| formula | symmetry | system | theory | remark | result |
|---|---|---|---|---|---|
| InAg$_{2}$F$_{5}$ | Cmcm | - | SevenNet-0 (machine-learned potential) | - | volume 18.6 Å³ per atom |
| Sn$_{4}$Cu$_{3}$ | P$\bar{3}$m1 | - | PBEsol | - | volume 19.9 Å³ per atom |
| MgV3Fe8 | R3m | - | MACE-MPA-0 (machine-learned potential) | - | volume 12.5 Å³ per atom |
| Ag4CoAl5 | P4/mmm | - | PBEsol | - | calculated band gap E$_{g}$ 0.00 eV |
| BiInAu$_{3}$ | P3m1 | +3% biaxial strain in (0001), no Poisson relaxation | PET-OMat-S (machine-learned potential) | - | strain energy E$_{s}$ 16.98 meV per atom; avg. in-plane stress (+ = tension) 3.436 GPa |
| TaHfScO$_{6}$ | P$\bar{3}$1c | ε$_{biax}$ = -2.25% in the (0001) plane | r2SCAN | - | calculated band gap E$_{g}$ 4.14 eV |
| AgZr$_{2}$Hf | P4/mmm | ε$_{biax}$ = +2% in the (110) plane | LAK | - | DOS near E$_{F}$ (about ±0.2 eV) 0.782 states/eV per atom; avg. Fermi velocity v$_{F}$ 2.689 10⁵ m/s |
| CoPt2 | I4/mmm | +2% biaxial strain in the (001) plane, other dimensions held | LDA | - | DOS near E$_{F}$ (about ±0.2 eV) 1.034 states/eV per atom; avg. Fermi velocity v$_{F}$ 3.987 10⁵ m/s; spin polarisation near the Fermi level -44.63 %; largest atomic spin magnetic moment 1.944 Bohr magnetons |
| ZnRu$_{4}$Ni$_{2}$Hf | Amm2 | - | r2SCAN | - | volume 13.7 Å³ per atom |
| HfRh5 | Cmmm | at 2 GPa | r2SCAN | - | longest Hf bond length in the first coordination shell 2.783 angstrom; volumetric strain -0.782 % |
| TlAgRb$_{2}$F$_{6}$ | C2/m | -1% strain applied along the [100] axis | r2SCAN | doubtful | reciprocal of the direction-averaged inverse hole effective mass 1.963 m₀ |
| InAl3BP5 | R3m | - | GFN1-xTB (tight binding) | - | Hill-averaged shear modulus G$_{H}$ 32.04 GPa; Hill Young's modulus E$_{H}$ 84.82 GPa; elastic constant C$_{11}$ 118.1 GPa; elastic constant C$_{12}$ 63.49 GPa; elastic constant C$_{13}$ 49.79 GPa; elastic constant C$_{33}$ 162.1 GPa |
| ZnCu$_{2}$Ca$_{2}$O$_{2}$S$_{2}$ | I4/mmm | - | mBJ | - | reciprocal of the direction-averaged inverse hole effective mass 0.780 m₀ |
| Fe$_{6}$NO | R$\bar{3}$ | - | vdW-DF-cx | - | DOS near E$_{F}$ (about ±0.2 eV) 0.979 states/eV per atom; spin polarisation near the Fermi level -33.49 %; largest atomic spin magnetic moment 1.969 Bohr magnetons |
| LaHfAgN | Cmcm | - | PBEsol | - | DOS near E$_{F}$ (about ±0.2 eV) 0.489 states/eV per atom |
| InNi$_{2}$ | Pnma | +1.5% strain applied along the [001] axis | r2SCAN | - | longest In bond length in the first coordination shell 3.010 angstrom; avg. transverse strain ε$_{T}$ -0.509 % |
| InB4N3P2 | R3m | - | TM | - | optical reflectivity at a wavelength of 589 nm 22.62 %; optical constant n at 589 nm 2.794; k at 589 nm 0.221; optical constant n at 193 nm 3.185; k at 193 nm 1.948 |
| ordered Mg$_{0.5}$Cd$_{0.5}$S | P3m1 | same cell size and shape as MgZnS$_{2}$ | AM05 | - | calculated band gap E$_{g}$ 2.26 eV |
| W$_{3}$TaSe$_{8}$ | P$\bar{6}$m2 | -2% strain applied along the [11$\bar{2}$0] axis | GFN1-xTB (tight binding) | - | DOS near E$_{F}$ (about ±0.4 eV) 0.351 states/eV per atom; strain energy E$_{s}$ 3.686 meV per atom; uniaxial stress σ (positive in tension) -3.036 GPa |
| GaHgAg$_{6}$ | P4/mmm | - | HSE06 | - | calculated band gap E$_{g}$ 0.00 eV |
| Zn$_{2}$Co$_{3}$Si | P$\bar{3}$m1 | - | PET-OMat-S (machine-learned potential) | without LO-TO splitting | ω$_{max}$(Γ) 299 cm⁻¹ |
| Au$_{3}$CuZr$_{2}$ | P4mm | - | PBEsol | - | DOS near E$_{F}$ (about ±0.2 eV) 0.529 states/eV per atom |
| GaNi$_{6}$Mn | P4/mmm | -2.4% strain applied along the [001] axis | LAK | doubtful | volume 11.7 Å³ per atom |
| Ca2CoNi3 | C2/m | - | PBEsol | - | B$_{0}$ 101 GPa |
| ZrCoNi2Al4 | P4/mmm | - | LAK | doubtful: it includes the strain energy of another functional's geometry | formation enthalpy -0.39 eV/atom |
| HfGe$_{3}$O$_{8}$ | P$\bar{1}$ | ordered, space group P$\bar{1}$, 41% unlike pairs | r2SCAN | - | volume 9.9 Å³ per atom |
| BiNiNb$_{2}$ | P2$_{1}$/m | ε$_{biax}$ = -0.5% in the (010) plane | r2SCAN | - | longest Ni bond length in the first coordination shell 2.652 angstrom; lattice strain Δd/d$_{0}$ of the (010) planes 0.638 % |
| Sn$_{5}$Co$_{2}$Y$_{4}$ | C2/m | ε$_{biax}$ = +0.5% in the (010) plane | PBEsol | - | volume 22.6 Å³ per atom |
| SbS | P6$_{3}$mc | - | r2SCAN+D3(BJ) | doubtful | DOS near E$_{F}$ (about ±0.2 eV) 0.703 states/eV per atom; avg. Fermi velocity v$_{F}$ 5.139 10⁵ m/s |
| CrZr$_{6}$As$_{2}$ | P$\bar{6}$2m | - | MS-PBEl | - | formation enthalpy -0.61 eV/atom |
| Cr3Fe2Co2 | Cm | - | PBEsol | - | calculated band gap E$_{g}$ 0.00 eV |
| BaCrF6 | Fm-3m | - | SCAN | - | DOS near E$_{F}$ (about ±0.2 eV) 1.007 states/eV per atom; spin polarisation near the Fermi level 100 %; largest atomic spin magnetic moment 1.979 Bohr magnetons |